DFT results

crystal & symmetry & system & theory & remark & low-frequency dielectric constant \\
\hline
BiGaBa & #156 & - & DFT (PBEsol) & doubtful & 37.9 \\
Au$_2$BaSiS$_3$Se & #1 & - & r2SCAN meta-GGA & - & 12.2 \\
HgMgC$_4$N$_4$S$_4$ & #82 & with the lattice vectors of CdHgC$_4$N$_4$S$_4$ & DFT (PBEsol) & - & 5.2 \\
LuK$_3$BrCl$_5$ & #1 & with the lattice vectors of Rb$_3$LuBrCl$_5$ & DFT (PBEsol) & - & 7.0 \\